DFT results

LaRhP in I41md (ε_[110] = -2.4%, uniaxial) was studied in MN12-L, where its density of states N(E) averaged over approximately E_F ± 0.2 eV equals 0.479 states/eV per atom. TlSbF6 (thallium(I) hexafluoroantimonate) in C2/m ((001) biaxial strain, ε = -1%) was studied in DFT (PBEsol), where its mean atomic volume equals 19 Å^3/atom. SrPdP in I41md was studied in r2SCAN meta-GGA, where its mean atomic volume equals 22 Å^3/atom. AlNbO4 (aluminium niobate) in Pnc2 was studied in HSE06 hybrid DFT, where its calculated lowest direct bandgap equals 4.883 eV. Within PET-OMat-S+D3(BJ) (machine-learned potential), AgHS in Aem2 ((100) biaxial strain, ε = -0.75%) is found to have a mean atomic volume of 18 Å^3/atom. BaBi2O4 in C2/m (under an applied pressure of 6 GPa) was studied in HSE06+D3(BJ), where its mean atomic volume equals 16 Å^3/atom. Within PET-OMat-S (machine-learned potential), HgGa4P4Te in R3m ((0001) biaxial strain, ε = -2.4%) (remark: without LO-TO splitting) is found to have a highest Γ-point phonon frequency of 366 cm^-1. NaRa2O6Br in Fm-3m ((001) biaxial strain, ε = -0.5%) was studied in PET-MAD-S 1.6+D3(BJ) (machine-learned potential), where its minimum optical phonon frequency ω_min at the Γ point (imaginary modes negative) equals 92.51 cm^-1. Within evGW@r2SCAN, SrCaNCl in P-6m2 is found to have a calculated energy gap of 4.0 eV. Within DFT (PBEsol), Hf4RhCu in P4/mmm is found to have a second-order elastic constant C33 of 191.5 GPa, a second-order elastic constant C44 of 77.58 GPa, an unscreened plasma energy averaged over polarisation directions of 3.758 eV, an in-plane Drude plasma frequency of 4.153 eV, an ω_p ∥ c of 2.804 eV and an orientation-averaged ρλ product of 15.56 10⁻¹⁶ Ω m². Within GFN1-xTB (tight binding), Ga6P3SbAs2 in Cm (remark: without LO-TO splitting) is found to have a highest Γ-point phonon frequency of 321 cm^-1. Li3Tl in Fm-3m was studied in PET-OMAD-S (machine-learned potential) (remark: without LO-TO splitting), where its highest Γ-point phonon frequency equals 344 cm^-1. Ti4FeNi in P4/mmm was studied in HSE06 hybrid DFT, where its density of states N(E) averaged over approximately E_F ± 0.2 eV equals 0.564 states/eV per atom. YSc2InN4 in Pmmm was studied in mBJ, where its calculated lowest direct bandgap equals 1.647 eV. Within DFT-LDA, Hg2SnSiAs4 in I-4 (+2% biaxial strain in the (001) plane) is found to have a mean atomic volume of 26 Å^3/atom. α-B in R-3m (-2.4% biaxial strain in the (0001) plane) was studied in r2SCAN+D4, where its static dielectric constant κ equals 9. Experimentally, unstrained B (β-rhombohedral, R-3m) has a static permittivity of 10.6. BaLiCuSi in R3m (cell parameters taken from BaPdCuSi) was studied in HISS+SOC, where its calculated energy gap equals 0.0 eV. NaGeH3 (sodium germyl) in R3m was studied in DFT (PBEsol), where its mean atomic volume equals 15 Å^3/atom. Within BLYP, CuCN2 (copper(II) carbodiimide) in Cmcm (cell parameters taken from NiCN2) is found to have a calculated energy gap of 0.0 eV. Within r2SCAN meta-GGA, Pb2ZnS3 in Cmcm is found to have a formation enthalpy of -0.6 eV/atom. Sr2Li2CoO2S2 in I4/mmm was studied in DFT (PBEsol), where its magnetization M equals 0.2 μ_B/atom. BeZn4S5 in I-4m2 was studied in DFT (PBEsol), where its second-order elastic constant C13 equals 66.25 GPa, its second-order elastic constant C33 equals 117.2 GPa, its second-order elastic constant C44 equals 52.09 GPa, its polycrystalline Poisson's ratio ν (Hill average) equals 0.297, its longitudinal sound speed in the polycrystalline material equals 5.825 km/s and its polycrystalline shear wave velocity equals 3.131 km/s. Within DFT (PBEsol), Cu2PbSTeSe in P21 is found to have a bulk modulus of 54 GPa. In2B2N2SbAs in Cm was studied in PET-OMat-S (machine-learned potential), where its bulk modulus equals 93 GPa.